Computed values

Within DFT (r2SCAN), CsKMg2As2 [P4mm] is found to have a mean electron mass of 0.18 m_e.